First-principles data

With r²SCAN+rVV10//rev-vdW-DF2, we obtain for adsorbed [Ni(acac)2] on the (111) surface of nickel (acac: acetylacetonate) (remark: the same calculation in rev-vdW-DF2 missed its lab check on binding energies; its magnetic state may differ from rev-vdW-DF2's) a ΔG_ads (harmonic approximation, 200 °C, 10 Pa) of -1.35 eV, a ΔG_ads (harmonic approximation, 300 °C, 10 Pa) of -1.00 eV and a ΔG_ads (harmonic approximation, 400 °C, 10 Pa) of -0.66 eV. Calculations on the gas-phase reaction CuCp2 + H2O → CuCp(OH) + CpH with PBE0-D3(BJ) (remark: not checked against measurements) yield a reaction enthalpy change, ΔH_rxn (298 K) of 64.1 kJ/mol and a reaction entropy at a temperature of 298 K and a pressure of 1 bar of 20 J/(mol K). Calculations on oxygen-deficient, yttrium-doped ZrO₂ in the polar Pca21 structure (compensating vacancies on 1.56% of O sites, dopants on 6.25% of cation sites and filling adjacent cation layers one by one along the c axis) (supercell of Zr₃₀Y₂O₆₃, σij = 0 for all components) with r²SCAN+rVV10 yield a tr(ε^S)/3 (static, relative) of 28.1, a one third of the trace of the optical dielectric tensor of 4.97, a static k value along the long a-axis at fixed strain of 21.7, a constant-strain static dielectric constant, b-axis component of 28.7 and a static relative permittivity εr along the polar c-axis at constant strain of 34.1. With DFT-HSE06, we obtain for interstitial H in amorphous In-Zn oxide (In:Zn = 1:5) (mean over sites) (remark: a learned potential made the glass; not checked against measurements; the RPA puts such levels lower in energy; some of its traps are shallow in r2SCAN, and may ionise in a larger cell) a (+1/-1) level's depth below the conduction band minimum of -0.85 eV and a trap depth below EC of the (+1/-1) level, after any downhill migration hop in each charge state of -0.84 eV. With scalar-relativistic ωB97M-V, we obtain for an isolated neutral As–Tl atom pair (lowest state identified, spin-unrestricted SCF) (remark: unlike r2SCAN's) a twice the total spin projection (2S_z) at 0.4 Å of 2 and a twice the total spin projection (2S_z) at 0.5 Å of 0.00. Calculations on the reaction C5H7O2* + H2 → Hacac + H* at a full inhibitor layer of acetylacetone (enol) (bound by Hacac → C5H7O2* + ½ H2; 2.5 per nm²) on bare Ru(0001) (1.57 nm² cell) with r²SCAN+rVV10 (remark: this method missed its lab check on layers' densities and losses; the adsorbed molecule has a nearly broken bond) yield an Ea from the adsorbed state of 0.35 eV. Calculations on the reaction SiCH3* → CH3* + Si* on Co/Si-terminated CoSi(100) precovered with 7.7 O per nm² (lateral cell area: 1.17 nm²) with harmonic transition-state theory on rev-vdW-DF2 (remark: this method missed its lab check on clean surfaces' barriers; the surface itself rearranges; the layer rearranges into a lower form than its reference; the layer has a lower arrangement that the search missed; counts from the reactant's rearranged layer) yield a log10 of the forward rate coefficient in s⁻¹ at 200 °C of -2.6, a log10 of the forward rate coefficient in s⁻¹ at 300 °C of 0.0, a log10 of the forward rate coefficient in s⁻¹ at 400 °C of 1.8 and a lg(k_rev/s⁻¹) at 300 °C, site-normalised, unit coverages of 2.9. With DFT-r2SCAN, we obtain for a Ga atom (bonded to 4 O; 3.65 Å from the defect) at an O vacancy (charge 0; the missing O was bonded to 2 Ga and 2 Zn; nearest metals Ga at 1.5 Å, Zn at 1.8 Å, Zn at 1.9 Å, Ga at 2.4 Å and Zn at 3.5 Å) in amorphous InGaZnO4 (cooled at 3 K/ps) (remark: not checked against measurements; a learned potential made the glass; with the core hole its sign may differ) a Ga 1s binding energy shift in the initial-state approximation, relative to the Ga mean in the pristine film of 0.17 eV and an initial-state Ga 1s core-level binding energy shift relative to the same atom in the defect-free structure of -0.10 eV.